Simulation summary

Compound  Symmetry  Theory  Distance to the next valence band [eV]
monoclinic BSe₃Y  No. 14  r2SCAN  0.04